Calculated properties

At the rev-vdW-DF2 level, O$_{3}$ adsorbed on the Ir(111) surface with 1.9 preadsorbed acetylacetonate ligands per nm² (1.61 nm² cell, acac: acetylacetonate) (remark: an adsorbed state may be short-lived; it may split as it lands) shows a shortest O–Ir bond length between adsorbate and surface of 1.99 Å and a d$_{max}$(O-O) within the adsorbate of 1.46 Å.